DFT results

[r2SCAN+rVV10] shorted capacitor of wurtzite Al0.67Sc0.33N (0001) on Ti-ended TiN(111) and under Al(111), 8 cation planes thick, ordered alloy with zigzag chains of the rarer cation, rock-salt TiN and fcc Al strained to fit the film, abrupt single-domain model, polarized toward the top interface, planes counted from the interface that the polarization points away from (remark: not checked against measurements; the bottom electrode is strained by up to 5.6%): mean cation Bader charge in cation plane 7 = 2.23 e, mean cation Bader charge in cation plane 8 = 2.05 e
[r2SCAN+rVV10] tetragonal (P4mm) PbTiO3(001) sandwiched between SrO-terminated SrRuO3(001) electrodes under short-circuit conditions, 17 cation planes thick, ending in TiO2, cubic perovskite SrRuO3 strained to fit the film, abrupt single-domain model, with Hf in place of all the outermost cations at its top interface, polarized away from the top interface, planes counted from the interface that the polarization points away from (remark: not checked against measurements): mean cation Bader charge in cation plane 7 = 2.31 e, mean cation Bader charge in cation plane 8 = 1.44 e, mean cation Bader charge in cation plane 9 = 2.31 e, mean cation Bader charge in cation plane 10 = 1.44 e, mean cation Bader charge in cation plane 11 = 2.31 e, mean cation Bader charge in cation plane 12 = 1.43 e
[r2SCAN+rVV10] tetragonal P4mm BaTiO3(001) ferroelectric capacitor with Cr(001) electrodes under short-circuit boundary conditions, 16 cation planes thick, ending in TiO2 below and BaO above, bcc Cr strained to fit the film, single domain, polarized away from the top interface, planes counted from the interface that the polarization points away from (remark: not checked against measurements; an interface reacted): mean cation Bader charge in cation plane 7 = 1.56 e, mean cation Bader charge in cation plane 8 = 2.28 e, mean cation Bader charge in cation plane 9 = 1.56 e, mean cation Bader charge in cation plane 10 = 2.28 e, mean cation Bader charge in cation plane 11 = 1.56 e, mean cation Bader charge in cation plane 12 = 2.28 e
[r2SCAN+rVV10] (0001)-oriented WZ Al0.67Sc0.33N between two shorted SrNbO3(001) electrodes terminated by NbO2 planes, 8 cation planes thick, ordered alloy with zigzag chains of the rarer cation, cubic perovskite SrNbO3 strained to fit the film, abrupt single-domain model, polarity named as it started, planes counted from the interface that the polarization points away from (remark: not checked against measurements; the film didn't stay uniform, so its phase and any polarization are only the starting ones): mean cation Bader charge in cation plane 7 = 2.22 e, mean cation Bader charge in cation plane 8 = 2.17 e
[r2SCAN+rVV10] tetragonal P4mm PbTiO3(001) ferroelectric capacitor with Pt(001) electrodes under short-circuit boundary conditions, 25 cation planes thick, ending in PbO, fcc Pt strained to fit the film, abrupt single-domain model, planes counted from the interface that the polarization points away from (remark: not checked against measurements): mean cation Bader charge in cation plane 7 = 1.43 e, mean cation Bader charge in cation plane 8 = 2.29 e, mean cation Bader charge in cation plane 9 = 1.43 e, mean cation Bader charge in cation plane 10 = 2.29 e, mean cation Bader charge in cation plane 11 = 1.43 e, mean cation Bader charge in cation plane 12 = 2.29 e
[r2SCAN+rVV10] a shorted capacitor of tetragonal (P4mm) PbTiO3 (001) between Cr(001) electrodes, 17 cation planes thick, ending in PbO, bcc Cr strained to fit the film, abrupt single-domain model, planes counted from the interface that the polarization points away from (remark: not checked against measurements): mean cation Bader charge in cation plane 7 = 1.42 e, mean cation Bader charge in cation plane 8 = 2.28 e, mean cation Bader charge in cation plane 9 = 1.42 e, mean cation Bader charge in cation plane 10 = 2.28 e, mean cation Bader charge in cation plane 11 = 1.43 e, mean cation Bader charge in cation plane 12 = 2.28 e
[r2SCAN+rVV10] tetragonal (P4mm) PbTiO3(001) sandwiched between VO2-terminated SrVO3(001) electrodes under short-circuit conditions, 17 cation planes thick, ending in PbO, cubic perovskite SrVO3 strained to fit the film, abrupt single-domain model, planes counted from the interface that the polarization points away from (remark: not checked against measurements): mean cation Bader charge in cation plane 7 = 1.43 e, mean cation Bader charge in cation plane 8 = 2.30 e, mean cation Bader charge in cation plane 9 = 1.43 e, mean cation Bader charge in cation plane 10 = 2.30 e, mean cation Bader charge in cation plane 11 = 1.43 e, mean cation Bader charge in cation plane 12 = 2.30 e
[r2SCAN+rVV10] wurtzite AlN(0001) capacitor with shorted NiSi2(110) electrodes, 8 cation planes thick, fluorite-type NiSi2 strained to fit the film, abrupt single-domain model, planes counted from the interface that the polarization points away from (remark: not checked against measurements; an electrode reconstructed): mean cation Bader charge in cation plane 7 = 2.40 e, mean cation Bader charge in cation plane 8 = 2.29 e
[r2SCAN+rVV10] W/o-Hf0.5Zr0.5O2/W stack in short circuit ((001)-oriented Pca2_1 film, (110)-oriented metal), 8 cation planes thick, ordered alloy, bcc W strained to fit the film, abrupt single-domain model, polarization counted from cubic fluorite, with Nb in place of all the outermost cations and 1/2 O added for each outermost cation at its top interface, polarized toward the top interface, planes counted from the interface that the polarization points away from (remark: not checked against measurements): mean cation Bader charge in cation plane 7 = 2.66 e, mean cation Bader charge in cation plane 8 = 2.30 e
[r2SCAN+rVV10] shorted MIM capacitor with a wurtzite Al0.75Sc0.25N(0001) dielectric and Mo(110) electrodes, 8 cation planes thick, ordered alloy with zigzag chains of the rarer cation, bcc Mo strained to fit the film, abrupt single-domain model, planes counted from the interface that the polarization points away from (remark: not checked against measurements; the electrode is strained by up to 6.3%): mean cation Bader charge in cation plane 7 = 2.26 e, mean cation Bader charge in cation plane 8 = 2.05 e
[r2SCAN+rVV10] tetragonal P4mm PbTiO3(001) ferroelectric capacitor with Al(001) electrodes under short-circuit boundary conditions, 17 cation planes thick, ending in TiO2, fcc Al strained to fit the film, abrupt single-domain model, planes counted from the interface that the polarization points away from (remark: not checked against measurements): mean cation Bader charge in cation plane 7 = 2.28 e, mean cation Bader charge in cation plane 8 = 1.43 e, mean cation Bader charge in cation plane 9 = 2.28 e, mean cation Bader charge in cation plane 10 = 1.43 e, mean cation Bader charge in cation plane 11 = 2.28 e, mean cation Bader charge in cation plane 12 = 1.43 e
[r2SCAN+rVV10] a shorted capacitor of polar (Pca21) Hf0.5Zr0.5O2 (001) between Cu(001) electrodes, 8 cation planes thick, ordered alloy, fcc Cu strained to fit the film, abrupt single-domain model, polarization counted from cubic fluorite, planes counted from the interface that the polarization points away from (remark: not checked against measurements): mean cation Bader charge in cation plane 7 = 2.68 e, mean cation Bader charge in cation plane 8 = 2.45 e